First-principles data

At the r2SCAN meta-GGA level, La3Mg2Pt2AuIn [Amm2] shows an interband ε$_2$ at 3 eV of 9.3 and an interband ε$_2$ at 5 eV of 6.7.
At the r2SCAN meta-GGA level, hexagonal Ce$_2$NBr [#194] shows a mean atomic volume of 22.1 Å³/atom.
According to r2SCAN+rVV10, tetragonal AgAu$_2$InTe$_4$ [#121] has a heat of formation of -0.09 eV atom⁻¹.
At the r2SCAN meta-GGA level, rhombohedral CaBi$_2$ZrO$_6$ [#146] shows a hole eff. mass (ab plane) of 9.5 mₑ and an effective mass of holes in the c direction of 11 mₑ.
At the r2SCAN meta-GGA level, BaSrPd4Ge2 [P-6m2] shows a shear modulus μ of 23.7 GPa, a tensile modulus of 63.7 GPa, a ν of 0.35, a density of 7.30 g/cm³, a bulk modulus under hydrostatic loading of 65.8 GPa and a universal elastic anisotropy (A$_U$) of 1.1.
According to r2SCAN+rVV10, hexagonal LaGdH$_2$I$_4$ [#187] has an n-type DOS effective mass of 31 mₑ, a N$_C$ (300 K) of 4.4e+21 per cm³, a ΔE to next CB (same spin) of 0.00 eV, a m$_h$ of 2.4 mₑ, a hole density-of-states effective mass of 5.3 mₑ and an effective density of states for holes at T = 300 K of 3.1e+20 per cm³.
At the r2SCAN meta-GGA level, orthorhombic Zr$_5$Ga$_6$ [#65] shows an unscreened Drude plasma frequency ħω_p of 3.39 eV, a minimum Drude plasma frequency over polarization directions of 2.60 eV, a lowest plasmon excitation energy of 15.72 eV, an absorptance averaged over the solar spectrum in the opaque limit of 49 %, a visible light transmittance of a 10 nm film of 30 % and a spectral extent of optical hyperbolicity of 0.00 eV.
According to r2SCAN meta-GGA, monoclinic FeSbTe [#10] has a total DOS at the Fermi energy calculated with SOC of 0.34 per eV per atom.
At the r2SCAN meta-GGA level, hexagonal Ti$_3$Nb$_3$GeSi$_2$ [#189] shows a mean Bader basin volume V$_{Bader}$ of Ti of 10.7 Å^3, a mean Bader basin volume V$_{Bader}$ of Nb of 17.1 Å^3, a mean Bader basin volume V$_{Bader}$ of Ge of 20.7 Å^3 and a mean Bader basin volume V$_{Bader}$ of Si of 20.1 Å^3.
At the r2SCAN meta-GGA level, monoclinic Sc$_4$COS$_2$ [#10] shows a Drude plasma frequency of 3.74 eV, a r.m.s. Fermi speed of 4.73 ×10⁵ m/s, a λ × ρ$_0$ of 17.5 ×10⁻¹⁶ Ω m², an ω$_p$,min of 3.30 eV, a plasma frequency along the direction where it is highest of 4.07 eV and a resistivity scaling figure of merit ρλ for the best axis of 15.2 ×10⁻¹⁶ Ω m².
According to r2SCAN meta-GGA, orthorhombic Ba$_7$Pd$_2$In$_2$ [#65] has a R(450 nm) of 40 %, a R(550 nm) of 39 %, a R(633 nm) of 45 % and a R(650 nm) of 45 %.
At the r2SCAN meta-GGA level, Sc4PtCu2Zn [R-3m] shows a real permittivity ε′ at 633 nm of -3.0 and an imaginary part of the relative permittivity at 633 nm of 8.9.